First-principles data

When the reaction Si3H8(g) → Si3H7* + H* (dissociative adsorption; Si3H7 goes to the Si rest atom and H to the Si adatom) at an adatom and the nearest rest atom (bare Si and bare Si) on clean Si(111)-2×2 with adatoms (1.54 nm² cell) is calculated with r2SCAN+rVV10 (remark: this method missed its lab check on barriers; a lower path may exist), the activation energy from the adsorbed state is 0.64 eV, the apparent barrier referenced to separated reactants is 0.17 eV, the activation energy for the back reaction is 2.39 eV and the overall kinetic barrier (largest cumulative energy climb between any state and a later one) is 0.64 eV.
We ran PBEsol on HSE06 geometries on P on Si's site next to interstitial H in ZrSiO4 (space group I41/amd) (charge -1, spin 1/2, about C1 symmetry, nucleus: Zr with 8 O at 2.20 to 2.36 Å, with the most spin) (remark: not checked against measurements; this charge is never the stable one) and found that its quadrupolar coupling constant of ⁹¹Zr is -31.0 MHz.